Formula & Symmetry & System & Method & Theoretical electronic band gap [eV] \\
\hline
CuCr5Se8 & F-43m & +2.4% biaxial strain in the (001) plane, other dimensions held & HSE & 0.0 \\
tetragonal HfTa$_{3}$V$_{4}$ & P4/mmm, tetragonal & on the lattice of HfTa3Mo4 & TPSS & 0.0 \\
orthorhombic Mg$_{3}$P$_{2}$O$_{8}$ & Cmce, orthorhombic & +2% biaxial strain in the (001) plane, other dimensions held & r²SCAN & 5.6 \\
orthorhombic Nb$_{16}$CuPt & Cmmm, orthorhombic & - & r2SCAN+D3(BJ) & 0.0 \\
hexagonal CoNi$_{3}$ & P$\bar{6}$m2, hexagonal & - & PBEsol+DMFT & 0.0 \\
cubic Ti$_{4}$Co$_{3}$IrAs$_{4}$ & P$\bar{4}$3m, cubic & - & evGW0@r2SCAN & 1.4 \\
monoclinic CaPb$_{3}$Ge$_{2}$O$_{8}$ & C2, monoclinic & +1% uniaxial strain along [010], other dimensions held & DD-r2SCANH & 4.8 \\
monoclinic Cu$_{3}$AgGa$_{2}$Al$_{2}$Te$_{8}$ & C2, monoclinic & +0.8% biaxial strain in the (001) plane & HSE & 0.9 \\